Crystal; Space group; Case; Functional; Remark; Result; observed
RuRh2Ag; P3m1; -; PBEsol+SOC; -; density of states within about 0.2 eV of the Fermi energy 1.376 states/eV per atom; -
PtCu3; C2/m; -; r²SCAN+SOC; -; "density of states within about 0.2 eV of the Fermi energy 0.362 states/eV per atom; ⟨v_F⟩ 6.429 10⁵ m/s"; -
Sn4CdS3Se2; I4mm; using the Pb4CdS3Se2 cell parameters; vdW-DF-cx; -; density of states within about 0.2 eV of the Fermi energy 0.035 states/eV per atom; -
A15 Nb3Si; Pm-3n; -0.5% uniaxial strain along [110]; WC; -; density of states within about 0.2 eV of the Fermi energy 1.357 states/eV per atom; -
La3SbTe2; Immm; -; r2SCAN; -; density of states within about 0.2 eV of the Fermi energy 0.545 states/eV per atom; -
Sr2Ir2AlSi; P4mm; -4.5% (001) biaxial strain; r2SCAN; -; "density of states within about 0.2 eV of the Fermi energy 0.681 states/eV per atom; energy relative to the unstrained structure 51.63 meV/atom; mean in-plane normal stress in the tension-positive convention -6.894 GPa"; -
Hf2Mo3Pt; R-3m; -; r2SCAN; -; density of states within about 0.2 eV of the Fermi energy 0.859 states/eV per atom; -
Mg2PtZn; Fm-3m; -; HSE06; -; "density of states within about 0.2 eV of the Fermi energy 0.250 states/eV per atom; ⟨v_F⟩ 12.99 10⁵ m/s"; -
LaPdSn; P-6m2; -; HSE06; -; "density of states within about 0.2 eV of the Fermi energy 0.304 states/eV per atom; ⟨v_F⟩ 6.587 10⁵ m/s"; -
YAg2Si2; I4/mmm; -; WC; -; density of states within about 0.2 eV of the Fermi energy 0.207 states/eV per atom; -
Ag2ZnPbSe4; I-42m; P = 3 GPa; r²SCAN+D3(BJ); -; density of states within about 0.2 eV of the Fermi energy 0.194 states/eV per atom; -
SnPdTe3S; Cm; -; HSE06+D3(BJ); doubtful; density of states within about 0.2 eV of the Fermi energy 0.325 states/eV per atom; -
Mg4CuGa; I422; -; PBEsol; -; density of states within about 0.2 eV of the Fermi energy 0.384 states/eV per atom; -
CaMgAgY; F-43m; -; r2SCAN; -; "density of states within about 0.2 eV of the Fermi energy 0.741 states/eV per atom; ⟨v_F⟩ 4.523 10⁵ m/s"; -
D019 Sc3In; -; -; r²SCAN-L; -; density of states within about 0.2 eV of the Fermi energy 1.865 states/eV per atom; -
Sc2SnN; R-3m; -; MS-PBEl; -; "density of states within about 0.2 eV of the Fermi energy 0.290 states/eV per atom; ⟨v_F⟩ 5.880 10⁵ m/s"; -
MgNi2In; P63/mmc; -; HSE06; -; density of states within about 0.2 eV of the Fermi energy 0.482 states/eV per atom; -
LaAuAgGe2; I-4m2; -; r²SCAN-L; -; density of states within about 0.2 eV of the Fermi energy 0.279 states/eV per atom; -
MgFeGa; I4mm; -; PBEsol; not the ground state; "density of states within about 0.2 eV of the Fermi energy 0.817 states/eV per atom; ⟨v_F⟩ 1.594 10⁵ m/s; spin polarization ratio near the Fermi energy -49.94 %; max. atomic spin moment m_s 0.664 μB"; -
D022 VPt3; I4/mmm; +1.5% [110] uniaxial strain; PBEsol; -; "density of states within about 0.2 eV of the Fermi energy 0.951 states/eV per atom; ⟨v_F⟩ 2.967 10⁵ m/s; spin polarization ratio near the Fermi energy 24.78 %; max. atomic spin moment m_s 0.446 μB; energy relative to the unstrained structure 3.357 meV/atom; uniaxial normal stress (compression negative) 4.918 GPa"; unstrained VPt3 (phase not stated): ordered moment 1 μB (for V, 1.7 K, atomically ordered)
Ta2Si3C5; P3m1; -0.75% [0001] uniaxial strain; r2SCAN; -; "density of states within about 0.2 eV of the Fermi energy 0.275 states/eV per atom; energy relative to the unstrained structure 0.720 meV/atom; uniaxial normal stress (compression negative) -2.734 GPa"; -
Hf4InSnN2; P-6m2; -; r2SCAN; -; density of states within about 0.2 eV of the Fermi energy 0.374 states/eV per atom; -
LaAu4Sb; F-43m; -; r2SCAN; doubtful: the average over energy may be far from the value at the Fermi level itself, and can even change the other way; density of states within about 0.2 eV of the Fermi energy 0.249 states/eV per atom; -
Ti4PtAg; P4/mmm; -; LDA; -; density of states within about 0.2 eV of the Fermi energy 0.608 states/eV per atom; -